| compound | space group | theory | formation energy [eV per atom] | measured |
|---|---|---|---|---|
| GeSiSe4 | P2_1/c | r²SCAN+rVV10 | -0.40 | - |
| strontium calcium germanide (SrCaGe) | Pnma | DFT (r2SCAN) | -0.73 | - |
| calcium tin oxide (CaSnO3) | Pnma | DFT (r2SCAN) | -2.50 | - |
| Fe7(BF4)2F18 | P-1 | r²SCAN+U | -2.70 | - |
| Be5Zn7Si6O24 | P1 | hybrid DFT (HSE06) | -2.46 | - |
| In2AlAs3 | Cmc21 | r²SCAN+rVV10 | -0.44 | - |
| SnSF2 | I-4m2 | r²SCAN+rVV10 | -1.76 | - |
| GeRu2O7 | C2/c | r²SCAN+rVV10 | -1.31 | - |
| Li7PS2 | R-3 | DFT (r2SCAN) | -0.97 | - |
| yttrium oxide (Y2O3) | P6_3cm | DFT (r2SCAN) | -3.77 | Y2O3 (C-type, Ia-3): formation enthalpy = -1905 kJ/mol |
| molybdenum chromium aluminum germanide (Mo2CrAl3Ge3) | Fdd2 | DFT (r2SCAN) | -0.21 | - |
| LiSbBr4 | P2/m | r²SCAN+rVV10 | -0.99 | - |